{"formula": "amorphous InGaZnO4 (cooled at 3 K/ps)", "case": "Zn atom (bonded to 4 O; 2.86 Å from the defect) at an O vacancy holding one H (charge +1; as H on metal; the missing O was bonded to 3 In; nearest metals In at 2.1 Å, In at 2.1 Å, In at 2.2 Å, Zn at 2.9 Å and Ga at 3.4 Å)", "xc": "LAK on r2SCAN geometries", "remark": "such values missed their lab check; a learned potential made the glass", "quadrupole coupling C_Q of ⁶⁷Zn [MHz]": 21.5}